Calculated properties

r²SCAN gives VLiO3 (space group R-3, rhombohedral) a bulk modulus of 101 GPa.

r²SCAN gives Ni2Ta2Ti2C (space group I-4m2, tetragonal) a bulk modulus of 212 GPa.

r²SCAN predicts that AlCd3Ag4 (space group P4/mmm, tetragonal) has a bulk modulus of 91 GPa.

r²SCAN predicts that Sc2C (space group R-3m) has a bulk modulus of 85 GPa.

r2SCAN+rVV10 predicts that Sc5As2Se (space group Pnma, orthorhombic) has a bulk modulus of 94 GPa.

r2SCAN+D4 predicts that Zr2PTe2 (space group R-3m, rhombohedral) has a bulk modulus of 40 GPa.

r²SCAN gives Ru3Ni3Ta2 (space group Pmmm, orthorhombic) a bulk modulus of 267 GPa.

r²SCAN predicts that PbBa2O3 (space group P2_1/c, monoclinic) has a bulk modulus of 52 GPa.